{"compound": "amorphous InGaZnO4 of low density (4.75 g/cm³)", "system": "O atom (bonded to 3 In and 1 Zn at 1.96 to 2.27 Å), defect-free, quenched sample 8", "method": "HSE06 on r²SCAN geometries", "remark": "such values missed their lab check; a learned potential made the glass", "quadrupole coupling C_Q of ¹⁷O [MHz]": 2.69}